Computed values

At the DFT (PBEsol) level, AgAlCl4 [P-42c, no. 112] shows a V/N of 28.8 A^3/atom.
According to DFT (PBEsol), CoNiGeSi [P21, no. 4] has a V/N of 11.6 A^3/atom.
At the r2SCAN meta-GGA level, Pd2CuAl [P-6m2] (at 4 GPa) shows a V/N of 13.8 A^3/atom.
At the DFT (PBE) level, Ga5AlP6 [P3m1, no. 156] ((0001)-plane biaxial strain: -1%) shows a V/N of 20.5 A^3/atom.